Compound  Space group  System  measured  Theory  Result
Y2C electride  R-3m  -  -  PBE  magnetization M 0.13 Bohr magnetons per atom
As2Fe3Ni  Pm, no. 6  -  -  r²SCAN  magnetization M 0.00 Bohr magnetons per atom
ErMg3  Fm-3m, no. 225  -  -  PBE  ΔHf -0.06 eV/atom
YAlGe  Pnma  -  -  r²SCAN  ρ 5.16 g/cc; energy relative to the most stable decomposition products 74 meV/atom; cohesive energy per atom 4.51 eV/atom; electronic density of states at the Fermi level N(EF) 0.20 per eV per atom
AlSn2PO6  P-31c  -  -  r²SCAN  ρ 4.59 g/cc; energy relative to the most stable decomposition products 145 meV/atom; cohesive energy per atom 5.19 eV/atom
BeFe2Si  P4/nmm, no. 129  -  -  r²SCAN  elastic shear modulus 108 GPa; modulus of elasticity in tension 271 GPa
FeMoO4  F-43m, no. 216  -  FeMoO4 (phase not stated): formation enthalpy -1075 kJ/mol (298 K)  PBE  ΔHf -1.71 eV/atom
GaNi2  P6_3/mmc, no. 194  -  -  PBE  magnetization M 0.00 Bohr magnetons per atom
MnO3Pt  R3c, no. 161  -  -  r²SCAN  maximum local moment m_max 3.90 μB; magnetization 0.00 T; lowest energy among non-FM spin configurations, referenced to FM -55.4 meV per magnetic atom
LaP2  Pnma, no. 62  -  -  r²SCAN  computed band gap 0.00 eV
wurtzite AlP  P6_3mc, no. 186  -  AlP (F-43m): smallest direct gap 3.6 eV (298 K, at zone centre)  HSE06  computed Eg^dir 3.24 eV
F6Fe2Mg  Cmmm, no. 65  -  -  r2SCAN+U  ρ 3.91 g/cc
Mn2FeO4  I41/amd  -  Mn2FeO4 (spinel): saturation moment per atom 0.221 μB  r2SCAN+U  maximum local moment m_max 3.74 μB; magnetization 0.61 T; absolute value of the spin polarization at EF 100 %; lowest energy among non-FM spin configurations, referenced to FM -234 meV per magnetic atom
O6Pb3W  R3, no. 146  -  -  HSE06  computed Eg^dir 3.31 eV
CuMoSi2  P4/nmm, no. 129  -  -  r²SCAN  bulk elastic modulus 184 GPa
Ge2SbTe2  R3m  start: HSE06  -  G0W0@HSE06  minimum direct energy gap Eg from HSE06-based G₀W₀ 0.74 eV; smallest vertical gap relative to the band gap Eg, both from HSE06-based G₀W₀ 0.31 eV